First-principles data

Formula & Symmetry & Case & Functional & Remark & Result \\
\hline
bare (110)-oriented molybdenum surface & - & C atom (bonded to H, C and S, and to 2 Mo of the surface) of intact adsorbed thiophene, at a coverage of 0.89/nm² & PBEsol ΔSCF on r2SCAN+rVV10 geometries & its lab check passed, but had no case like this; at best metastable, as a reacted form is lower & BE(C 1s) relative to the Fermi edge with single-line experimental calibration 285.00 eV \\
Ge-doped 4H-SiC (P6₃mc, 1.3×10²¹ cm⁻³, 2.78% of Si sites substituted) & - & neutral dopant in a periodic supercell, hexagonal site with 4 C neighbors, undoped r2SCAN lattice parameters, 3m site symmetry, without SOC & HSE06 on r2SCAN geometries & not checked against measurements; another form is close in energy, and other methods may prefer it & zone-folding-corrected conduction-band group velocity relative to the undoped band's, at the Fermi level that one electron per dopant would give 1; unfolded conduction-band spectral weight at the Fermi level expected for one electron per dopant 98 %; Ge character of the CB (at EF for 1 e⁻ per dopant) 1.5 %; contribution of the replaced host atom to the conduction band before doping, at the Fermi level for one electron per dopant 1.9 % \\
bare (110)-oriented tungsten surface & - & C atom (in C4F3; bonded to F and C, and to 3 W of the surface) of reacted hexafluorobutadiene (split into 3 × F (on W) and C4F3 (on W)), at a coverage of 0.88/nm² & RPBE ΔSCF on r2SCAN+rVV10 geometries & not checked against measurements; other products may be lower & C 1s core-level shift relative to C bonded to 2 F and one C in gas-phase C₄F₆ after adding the work function of the adsorbate-free surface -5.35 eV \\
near-interface oxygen vacancy in a-HfO₂/a-InGaZn₄O₇ & - & layer: amorphous InGaZn₄O₇, distance from interface 1: 0.6 Å, bonded atoms: 1 Ga + 1 Hf + 1 Zn & HSE06 & one site in one model & M_tot (spin) for charge state +1 1 Bohr magnetons; smallest Ga-Zn spacing across the vacancy for defect charge +1 3.59 Å; maximum Hirshfeld spin moment on a single atom (Ga), charge state +1 0.41 Bohr magnetons \\
CH₂CHCCH₂(ads) → CH₂CCHCH(ads) + H(ads) on the Ir(111) surface & - & - & rev-vdW-DF2 & - & carbon-hydrogen distance in the activated complex (bond being broken) 1.50 Å; modulus of the imaginary harmonic frequency of the transition structure on a rigid slab 755 1/cm; net Bader charge of the adsorbate at the transition state -0.36 e; zero-point energy correction to the forward activation energy -0.14 eV \\
otherwise H-covered Si(001)-2×1 & - & reaction GeH3* → GeH* + H2(g) (elimination from an adsorbed fragment; the group's H leaves with one of its own H atoms) at the two atoms of one dimer (Si-GeH3 and Si-H), 2.36 nm² cell & r2SCAN+rVV10 & the surface rearranged as it relaxed & zero-point energy difference between transition state and initial state -0.11 eV; zero-point vibrational energy (ZPVE) correction to the reaction energy for forming the separated products -0.16 eV \\
gaseous TaH2⁻ & - & triplet, anion of: tantalum dihydride & ωB97X-D3(BJ) & a ground state's spin is unsure & harmonic vibrational frequency of mode 1 of 3 (ascending order) 467 1/cm; harmonic vibrational frequency of mode 2 of 3 (ascending order) 1490 1/cm; harmonic vibrational frequency of mode 3 of 3 (ascending order) 1595 1/cm \\
clean (001) face of TiSi₂ in the C54 structure & - & C atom (in CH3; bonded to 3 H, and to Si of the surface) of reacted InMe3 (split into C2H6In (on Si and Ti) and CH3 (on Si)), at a coverage of 0.64/nm² & PBEsol ΔSCF on r2SCAN+rVV10 geometries & its lab check passed, but had no case like this; the thin slab distorts; the surface is metastable, as it has a lower form; other products may be lower & BE(C 1s) relative to the Fermi edge with single-line experimental calibration 284.18 eV \\
gaseous RhCp(CO)(PH3) & - & name: carbonyl(cyclopentadienyl)(phosphine)rhodium & ωB97X-D3(BJ) & - & shortest center-to-ligand Rh-C distance 1.839 Å; longest center-to-ligand Rh–C distance 2.304 Å; distance between Rh and P 2.202 Å; angle between the Rh–C bond and the Rh–Cp centroid vector 138 degrees; C–Rh–P interatomic angle 89 degrees; Cp(centroid)–Rh–P angle 133 degrees \\
ordered In₀.₇₅Al₀.₂₅As & P4̄3m & zinc incorporated on the aluminum sublattice, ordered compound, μi set to the pure elements & rev-vdW-DF2 with HSE06 band edges & not checked against measurements & defect formation energy at mid-gap 0.93 eV; equilibrium charge state for a mid-gap Fermi level -1 e \\
Gd-doped polar orthorhombic Hf₀.₅Zr₀.₅O₂ (Pca2₁) with Gd on 12.5% of cation sites and charge-compensating vacancies on 3.12% of O sites & - & (001) layer biaxially strained by -2%, one Hf₁₄Zr₁₄Gd₄O₆₂ quasirandom cell, no configurational averaging & LDA & not checked against measurements & lattice constant a 5.102 Å; b lattice parameter 4.943 Å; unit-cell edge c 5.163 Å \\
WO₃ & P2₁/c & interstitial nitrogen atom & HSE06 & a lower state may be missing; a further charge may be stable; this method missed its lab check & maximum stable charge state, q_max 3 e; lowest thermodynamically stable charge state 0.00 e \\
SiN(CH3)2 adsorbed on Mo/Si-terminated tetragonal MoSi2(110) & - & - & rev-vdW-DF2 & - & sum of net atomic Bader charges over the adsorbate -0.12 e; Δφ on adsorption at 1.25 nm² per adsorbate -0.40 eV; maximum harmonic vibrational wavenumber of the adsorbate 2994 1/cm \\
amorphous InGaZnO4 (cooled at 270 K/ps) & - & O atom (bonded to 2 In and 1 Ga; 3.37 Å from the defect) at interstitial H (charge -1; as H on metal; nearest metals Zn at 1.6 Å, In at 1.8 Å, Zn at 3.0 Å, Ga at 3.2 Å and In at 3.3 Å) & r2SCAN & such values missed their lab check; a learned potential made the glass; usually not the lowest form at this charge; includes a lasting rearrangement of the glass & nuclear quadrupole coupling constant C_Q of ¹⁷O 5.89 MHz; electric field gradient asymmetry parameter 0.29 \\
PtIn₂ & Fm3̄m & - & r2SCAN + spin-orbit coupling & not checked against measurements & electron-phonon coupling constant λ 0.341; transport electron-phonon coupling constant λtr 0.316; Allen-Dynes logarithmic average phonon frequency 10.4 meV \\
anatase TiO2 & I41/amd & Cu on Ti's site, charge -1, spin 1, about D2d symmetry, nucleus: Ti with 6 O at 1.90 to 2.01 Å, 3.01 Å from the atom with the most spin, mean of 4 alike & DD-PBE0 on HSE06 geometries & hardly checked against measurements for such a metal & isotropic part of the ⁴⁷Ti hyperfine tensor 0.73 MHz; titanium-47 axial hyperfine parameter b, defined by A∥ = a + 2b 0.19 MHz \\